{"compound": "H-covered InP(001)-2×2", "system": "neutral Si atom on P's site, one H on each dimer, 1.39 nm² cell", "method": "HSE06-D3(BJ)//r²SCAN+rVV10", "remark": "r2SCAN+rVV10 missed its lab check; its electronic state is in doubt", "segregation energy from the ninth atomic layer to the top atomic layer (a covered site) (negative if favourable) [eV]": -1.06, "segregation energy from the ninth atomic layer to the top atomic layer (a threefold site next to one anion) (negative if favourable) [eV]": -1.02, "segregation energy from the ninth atomic layer to the third atomic layer (negative if favourable) [eV]": -0.68, "segregation energy from the ninth atomic layer to the fifth atomic layer (negative if favourable) [eV]": -0.07, "segregation energy from the ninth atomic layer to the seventh atomic layer (negative if favourable) [eV]": -0.08}
{"compound": "H-terminated InP(001)-(2×2)", "system": "neutral Sb atom on P's site, one H adsorbed on each dimer, 1.39 nm² slab cell", "method": "r²SCAN+rVV10", "remark": "this method missed its lab check", "segregation energy from the ninth atomic layer to the top atomic layer (a covered site) (negative if favourable) [eV]": -0.03, "segregation energy from the ninth atomic layer to the top atomic layer (a threefold site next to one anion) (negative if favourable) [eV]": -0.73, "segregation energy from the ninth atomic layer to the third atomic layer (negative if favourable) [eV]": -0.51, "segregation energy from the ninth atomic layer to the fifth atomic layer (negative if favourable) [eV]": -0.04, "segregation energy from the ninth atomic layer to the seventh atomic layer (negative if favourable) [eV]": -0.10}